1. PtNi₃Al₄ [Im-3m, no. 229]: PET-OMat-S (machine-learned potential) volume per atom 13 A^3/atom
2. Sc₂GaAl₃ [R-3m, no. 166]: DFT (r2SCAN) calculated density 3.763 g/cm³, mean nearest-neighbour (NN) spacing 2.806 Å, unit cell dimension a 5.323 Å, lattice parameter c 12.98 Å, ⟨d⟩ from the Sc site to its 16 NNs 3.151 Å
3. ilmenite cadmium metastannate [R-3, no. 148]: HISS calculated electronic band gap 3.8 eV; vs measured: band gap 3.07 eV (ilmenite)
4. KNaRb₂Se₂ [P4mm, no. 99]: DFT (PBEsol) (remark: without LO-TO splitting) maximum zone-center phonon frequency (no LO-TO splitting) 183 cm⁻¹
5. ZnHfO₃ [R3c, no. 161], in the ZnTiO₃ lattice: mTASK calculated Eg (direct) 6.112 eV
6. PbSi₃ [P-6m2, no. 187]: DFT (PBEsol) volume per atom 24 A^3/atom
7. PbSe₂O₆ [P2₁/c, no. 14]: DFT (r2SCAN) mean electronic dielectric constant ε∞ 4.105, n_avg (long-wavelength limit, mean over directions) 2.026
8. NiInSn [I4/mmm]: PBEsol+DMFT max. long-lived d moment (PM state) 0.042 μB, maximum equal-time d-shell moment 0.940 μB, quasiparticle mass renormalisation 1.134
9. β-NiMn, uniaxial strain ∥ [001]: +1.5%: PET-OMat-S (machine-learned potential) minimum optical phonon frequency ω_min at the Γ point (imaginary modes negative) 241.4 cm⁻¹
10. ScNiPdIn [F-43m, no. 216]: MACE-MPA-0 (machine-learned potential) elastic constant C44 60.62 GPa, Poisson's ratio (Hill) 0.348, longitudinal acoustic velocity (polycrystalline average) 4.396 km/s, shear sound speed (polycrystalline) 2.121 km/s, Debye temperature derived from elastic moduli 277.1 K
11. CoIrPt₄ [C2/m, no. 12]: PBEsol+SOC net magnetic moment μ 0.5 μB per atom
12. WTi5 [R32]: DFT (LDA) DOS within ~0.2 eV of EF 1.245 states/eV per atom